Computed values

| crystal | space group | system | theory | remark | result |
|---|---|---|---|---|---|
| Li-doped wurtzite Zn<sub>0.67</sub>Mg<sub>0.33</sub>O with 8.33% cation substitution and compensating O vacancies on 4.17% of O sites | - | 0 GPa, Zn<sub>28</sub>Mg<sub>16</sub>Li<sub>4</sub>O<sub>46</sub> quasirandom supercell, single configuration | r2SCAN | not checked against measurements | static dielectric constant in the c-plane, strain-clamped 7.08; ε<sub>∥</sub>(0) for E ∥ c at fixed strain 8.17 |
| TaCl<sub>5</sub> on an a-SiO<sub>2</sub> surface with an OH density of 4.1 nm⁻² | - | molecular adsorption, coverage 0.69 nm⁻² | HSE06-D3//r2SCAN+rVV10 | the same calculation in r2SCAN+rVV10 missed its lab check; one small patch, and a learned potential made the glass; the surface is metastable, as it has a lower form | adsorption energy E<sub>ads</sub> (negative = exothermic) -1.23 eV |
| LaIr2Ge2 | P4/nmm | r2SCAN structure | PBEsol + Boltzmann transport with a constant mean free path | the same calculation in r2SCAN missed its lab check; so anisotropic that a polycrystal's value can lie far from the mean | Hall carrier concentration n<sub>H</sub> at 295 K (from the magnitude of the mean R<sub>H</sub>) 1.95 ×10²² cm⁻³; Hall-effect mobility at 295 K per nm of carrier mean free path 2.02 cm2/V·s |
| amorphous In-Zn oxide (In:Zn = 1:3) | - | Zn atom (neighbours O at 1.91, 1.95 and 1.96 Å; nearest metal Zn at 2.84 Å; 2.03 Å from the defect) at an O vacancy (charge +1; the missing O was bonded to 1 In and 3 Zn; nearest metals Zn at 1.9 Å, Zn at 2.0 Å, Zn at 2.1 Å, In at 2.2 Å and Zn at 3.1 Å) | HSE06 on r2SCAN geometries | not checked against measurements; a learned potential made the glass; it may ionize in a larger cell; the isotropic part lacks core polarization; this form is never the stable one in HSE06 | Fermi contact term a<sub>iso</sub> for ⁶⁷Zn 68.1 MHz; ⁶⁷Zn hyperfine principal value (smallest in magnitude) 60.8 MHz; ⁶⁷Zn hyperfine coupling A<sub>yy</sub> (intermediate-magnitude principal value) 64.1 MHz; largest-magnitude ⁶⁷Zn A-tensor principal component 79.3 MHz |